DFT results

* Al2BiCa8 (Immm): r2SCAN meta-GGA resistivity times mean free path along worst axis 41.3 ×10⁻¹⁶ Ω m², spin polarisation of current -5 %